Simulation summary

| Crystal | Method | Binding energy (BE) [eV] | log₁₀ ΔV$_{GS}$(th) (mV) | log₁₀ J$_{G}$ (A cm⁻²) | Base-10 logarithm of the telegraph noise in µV |
|---|---|---|---|---|---|
| threefold F in HfO2, 4 nm on 1 nm of SiO2 with a dipole of +0.2 V | r2SCAN (Freysoldt) | 0.000 | 0.00977 | -4.21 | 2.45 |